DFT results

According to PBEsol, the point defect N_S in ordered Hf0.5Zr0.5GeS4 (No. 89) (6.25% N doping) (remark: doubtful) has an electronic density of states near the Fermi level (within about 0.4 eV) of 0.165 states/eV per atom.